First-principles data

low-density amorphous structure of InGaZnO4 at 5.24 grams per cubic centimetre, In atom (bonded to 5 O; 2.53 Å from the defect) at an O vacancy (charge 0; the missing O was bonded to 1 In, 1 Ga and 1 Zn; nearest metals Zn at 1.6 Å, Ga at 1.8 Å, In at 2.5 Å, Zn at 2.6 Å and In at 3.1 Å) by r2SCAN meta-GGA (remark: not checked against measurements; a learned potential made the glass; with the core hole its sign may differ) -> initial-state ΔBE(In 1s) vs. the In mean in the defect-free film 0.38 eV, change in the atom's initial-state In 1s binding energy on introducing the defect -0.20 eV
amorphous In-Ga-Zn-O (In:Ga:Zn = 2:1:1), In atom (bonded to 6 O; 3.89 Å from the defect) at interstitial H (charge -1; as a hydroxyl; nearest metals In at 2.5 Å, In at 2.7 Å, Zn at 2.8 Å, Zn at 2.8 Å and In at 2.9 Å) by r2SCAN meta-GGA (remark: not checked against measurements; a learned potential made the glass; the structure isn't a minimum in HSE06; metals trap two of the electrons, and in HSE06 such forms are almost never as stable as charge +1; includes a lasting rearrangement of the glass; without the cell's charged background, about 0.2 eV higher per unit of positive charge; with the core hole its sign may differ) -> initial-state ΔBE(In 1s) vs. the In mean in the defect-free film -0.26 eV, change in the atom's initial-state In 1s binding energy on introducing the defect 0.28 eV
amorphous InZnO_x (In/Zn = 1/1), In atom (bonded to 5 O; 3.16 Å from the defect) at interstitial H (charge +1; as a hydroxyl; nearest metals Zn at 2.4 Å, In at 2.5 Å, Zn at 2.6 Å, In at 2.7 Å and Zn at 2.7 Å) by r2SCAN meta-GGA (remark: not checked against measurements; a learned potential made the glass; includes a lasting rearrangement of the glass; without the cell's charged background, about 0.2 eV higher per unit of positive charge; with the core hole its sign may differ) -> initial-state ΔBE(In 1s) vs. the In mean in the defect-free film -0.27 eV, change in the atom's initial-state In 1s binding energy on introducing the defect 0.08 eV
amorphous-phase In2O3, In atom (bonded to 5 O; 3.64 Å from the defect) at an O vacancy (charge +2; the missing O was bonded to 3 In; nearest metals In at 2.5 Å, In at 2.7 Å, In at 2.8 Å, In at 2.9 Å and In at 3.6 Å) by r2SCAN meta-GGA (remark: not checked against measurements; a learned potential made the glass; without the cell's charged background, about 0.2 eV higher per unit of positive charge; with the core hole its sign may differ) -> initial-state ΔBE(In 1s) vs. the In mean in the defect-free film 0.33 eV, change in the atom's initial-state In 1s binding energy on introducing the defect 0.02 eV
amorphous In-Ga-Zn-O (In:Ga:Zn = 3:1:2), In atom (bonded to 5 O; to 6 O without the defect; 2.56 Å from the defect) at an O vacancy (charge +2; the missing O was bonded to 3 In and 1 Zn; nearest metals In at 2.4 Å, In at 2.5 Å, In at 2.6 Å, Zn at 2.8 Å and In at 3.5 Å) by r2SCAN meta-GGA (remark: not checked against measurements; a learned potential made the glass; without the cell's charged background, about 0.2 eV higher per unit of positive charge; with the core hole its sign may differ) -> initial-state ΔBE(In 1s) vs. the In mean in the defect-free film 0.02 eV, change in the atom's initial-state In 1s binding energy on introducing the defect 0.50 eV
amorphous In-Ga-Zn oxide (In:Ga:Zn = 5:1:3), In atom (neighbours O at 2.03, 2.12, 2.25, 2.26 and 2.59 Å; H at 1.96 Å; nearest metal Ga at 2.95 Å; 1.96 Å from the defect) at an O vacancy holding two H (charge +2; as one H on metal and a hydroxyl; the missing O was bonded to 2 In and 1 Zn; nearest metals In at 2.0 Å, In at 2.1 Å, Zn at 2.3 Å, In at 3.2 Å and Zn at 3.3 Å) by r2SCAN meta-GGA (remark: not checked against measurements; a learned potential made the glass; without the cell's charged background, about 0.2 eV higher per unit of positive charge; with the core hole its sign may differ) -> initial-state ΔBE(In 1s) vs. the In mean in the defect-free film 0.93 eV, change in the atom's initial-state In 1s binding energy on introducing the defect 0.42 eV
amorphous In-Ga-Zn-O (In:Ga:Zn = 10:1:1), In atom (with a share of the trapped electrons; neighbours O at 2.17, 2.19, 2.20 and 2.39 Å; nearest metal In at 2.97 Å; 1.95 Å from the defect) at an O vacancy holding one H (charge -1; as H on metal; the missing O was bonded to 3 In and 1 Zn; nearest metals In at 1.7 Å, In at 2.0 Å, In at 2.3 Å, In at 3.5 Å and In at 3.9 Å) by r2SCAN meta-GGA (remark: not checked against measurements; a learned potential made the glass; it may ionize in a larger cell; metals trap two of the electrons, and in HSE06 such forms are almost never as stable as charge +1; without the cell's charged background, about 0.2 eV higher per unit of positive charge; with the core hole its sign may differ) -> initial-state ΔBE(In 1s) vs. the In mean in the defect-free film 0.20 eV, change in the atom's initial-state In 1s binding energy on introducing the defect 0.09 eV
amorphous In-Ga-Zn oxide (In:Ga:Zn = 4:2:3), In atom (bonded to 6 O; to 5 O without the defect; 2.51 Å from the defect) at interstitial H (charge +1; as a hydroxyl; nearest metals Ga at 2.4 Å, Zn at 2.5 Å, In at 2.5 Å, Zn at 2.7 Å and In at 2.7 Å) by r2SCAN meta-GGA (remark: not checked against measurements; a learned potential made the glass; without the cell's charged background, about 0.2 eV higher per unit of positive charge; with the core hole its sign may differ) -> initial-state ΔBE(In 1s) vs. the In mean in the defect-free film 0.40 eV, change in the atom's initial-state In 1s binding energy on introducing the defect 0.14 eV
amorphous In-Ga-Zn-O (In:Ga:Zn = 4:1:1), In atom (with a share of the trapped electrons; neighbours O at 2.14, 2.23 and 2.27 Å; nearest metal In at 2.88 Å; 3.55 Å from the defect) at interstitial H (charge -1; as a hydroxyl; nearest metals Zn at 2.2 Å, In at 2.4 Å, In at 2.6 Å, Ga at 2.7 Å and Zn at 3.2 Å) by r2SCAN meta-GGA (remark: not checked against measurements; a learned potential made the glass; the structure isn't a minimum in HSE06; metals trap two of the electrons, and in HSE06 such forms are almost never as stable as charge +1; includes a lasting rearrangement of the glass; without the cell's charged background, about 0.2 eV higher per unit of positive charge; with the core hole its sign may differ) -> initial-state ΔBE(In 1s) vs. the In mean in the defect-free film 0.53 eV, change in the atom's initial-state In 1s binding energy on introducing the defect 0.82 eV
amorphous InGaO_x (In/Ga = 1/1), In atom (neighbours O at 2.13, 2.13, 2.24, 2.30 and 2.37 Å; H at 1.88 Å; nearest metal In at 3.15 Å; 1.88 Å from the defect) at an O vacancy holding one H (charge +1; as H on metal; the missing O was bonded to 2 In and 1 Ga; nearest metals In at 1.8 Å, In at 2.0 Å, Ga at 2.8 Å, In at 3.6 Å and Ga at 3.7 Å) by r2SCAN meta-GGA (remark: not checked against measurements; a learned potential made the glass; includes a lasting rearrangement of the glass; without the cell's charged background, about 0.2 eV higher per unit of positive charge; with the core hole its sign may differ) -> initial-state ΔBE(In 1s) vs. the In mean in the defect-free film 0.03 eV, change in the atom's initial-state In 1s binding energy on introducing the defect 0.53 eV
amorphous InGaO_x (In/Ga = 3/1), In atom (bonded to 5 O; to 6 O without the defect; 2.68 Å from the defect) at an O vacancy holding one H (charge +1; as H on metal; the missing O was bonded to 2 In and 2 Ga; nearest metals Ga at 2.0 Å, In at 2.1 Å, Ga at 2.3 Å, In at 2.7 Å and Ga at 3.3 Å) by r2SCAN meta-GGA (remark: not checked against measurements; a learned potential made the glass; without the cell's charged background, about 0.2 eV higher per unit of positive charge; with the core hole its sign may differ) -> initial-state ΔBE(In 1s) vs. the In mean in the defect-free film 0.11 eV, change in the atom's initial-state In 1s binding energy on introducing the defect 0.07 eV